Simulation summary

Q: What does RPBE//r²SCAN+rVV10 give for a neutral Cd atom on Ga's site in bare GaAs(110) (1.35 nm² cell) (remark: r2SCAN+rVV10 missed its lab check)?
A: The total-energy difference E_surface layer − E_6th layer is -0.32 eV, the segregation energy from the 6th to the 2nd atomic layer, negative if favorable is -0.28 eV, the segregation energy from the sixth atomic layer to the third atomic layer, negative if favourable is 0.00 eV and the ΔE_seg (L6 → L4), <0 favourable is -0.01 eV.